aqueous [Sr(OH)2(H2O)6], square antiprismatic, singlet; B3LYP-D4/C-PCM with 12 explicit outer waters; mean bond length from Sr to hydroxide 2.552 Å; mean bond length from Sr to water 2.712 Å; mean number of hydrogen bonds donated to the outer waters 10.5; mean number of hydrogen bonds accepted from the outer waters 8